Co2PdTe2 (space group I4/mmm)
functional: r2SCAN
density: 8.55 g/cm³
energy above competing phases: 402 meV/atom
cohesive energy: 3.42 eV/atom
states at Fermi level: 0.60 per eV per atom

WMoSi₄ (space group P4/mmm, tetragonal)
functional: HSE06
calculated band gap: 0.0 eV

ScZrN (space group P6₃mc, hexagonal)
functional: r2SCAN
net magnetic moment: 0.0 μB/atom

LiBa₃RuNb₄O₁₅ (space group Pmc2₁, orthorhombic)
functional: r2SCAN
remark: the magnetic order is undecided
largest atomic moment: 0.61 μB
magnetisation: 0.04 T
size of the spin polarisation at Fermi level: 99 %
lead of parallel spins over the best other order: 0.0 meV per magnetic atom

Sn(PO4)Cl (space group C2/c)
functional: r2SCAN
mean voltage with Li down to 1.5 V: 2.71 V
capacity for Li down to 1.5 V: 430 mAh/g
change of volume with Li down to 1.5 V: 41 %
share of the capacity that fully reducing Sn could supply: 100 %

Zn₃TeS₂ (space group P3₁, trigonal)
functional: r²SCAN+rVV10
density: 4.88 g/cm³
energy above competing phases: 43 meV/atom
cohesive energy: 3.05 eV/atom

(332)-oriented Hf₂Si surface (space group I4/mcm, tetragonal)
functional: r2SCAN
work function: 4.1 eV

Tl₆Mg₅PdO₁₆ (space group P2/m, monoclinic)
functional: r²SCANh
volume: 13 Å³/atom